Simulation summary

Within HSE06-D3//r2SCAN+rVV10, SiCl4 on fluorinated wurtzite ZnO(10-10) with 11.9 F/nm² (coverage 0.75 per nm², intact) (remark: not checked against measurements; the surface is metastable, as it has a lower form; at best metastable, as a reacted form is lower in r2SCAN+rVV10) is found to have an energy of adsorption, negative when adsorption is favorable of -0.56 eV.

the gas-phase dissociative electron attachment e⁻ + SnF4(NMe3) → SnF3(NMe3) + F⁻ was studied in B2GP-PLYP-D3(BJ)//ωB97X-D3(BJ) (remark: not checked against measurements), where its 0 K thermochemical limit for the reaction equals 1.43 eV.